Crystal, Space group, System, Theory, Electron affinity [eV]
TlAgSe, Pnma, "(001) surface, ending in Tl over Se, from the bulk band edges", r²SCAN, 3.3
(102) CuScOSe surface, P4/nmm, "terminated by CuO over Se, from the bulk band edges", HSE06, 3.0